Calculated properties

Compound & Space group & System & Method & Result & measured \\
\hline
BiIn$_2$GaO$_5$ & P$\bar{6}$m2 & - & r2SCAN & least plasma energy over polarisations 1.01 eV; ratio of the second-greatest to the greatest of the three principal plasma energies 1; share of sunlight that a flat surface absorbs 50 %; transmittance of daylight through a film 10 nm thick 76 %; plasmonic quality −ε1/ε2 at 633 nm 0.00; reflectance at 633 nm 47 % & - \\
Li$_2$In$_3$Ge$_3$ & Imm2 & (101)-oriented surface & PBEsol & surface energy 0.64 J/m² & - \\
KMn$_3$ & P6$_3$/mmc & - & r²SCAN, harmonic & lowest optical phonon at Γ (negative if imaginary) by r2SCAN 32 cm⁻¹; highest phonon at Γ without the LO shift by r2SCAN 226 cm⁻¹; lowest phonon among the waves that double the cell (negative if imaginary) by r2SCAN 13 cm⁻¹; most imaginary phonon (negative, or 0 if there is none) by r2SCAN 0 cm⁻¹; top of the phonon spectrum by r2SCAN 226 cm⁻¹; mean phonon frequency by r2SCAN 118 cm⁻¹ & - \\
TeO2 & P-3m1 & - & r2SCAN & bulk modulus 39 GPa & TeO2 (tetragonal, P41212): bulk modulus = 44.45 GPa (293 K, isothermal, Hill average from single-crystal constants, ultrasonic pulse) \\
MgFeSi(PO4)3 & R3c & - & r²SCAN+U & shear modulus 72 GPa; Young's modulus 188 GPa & - \\
Pt2GaAsS2 & P21 & - & HSE06 & calculated least direct gap 0.84 eV; density 9.77 g/cm³; energy above competing phases 60 meV/atom & - \\
Ta$_4$C$_3$SCl & P3m1 & - & r2SCAN & net magnetic moment 0.00 μB per atom & - \\
OsS$_2$ & Pnnm & (100)-oriented surface & r2SCAN & surface energy 1.66 J/m² & - \\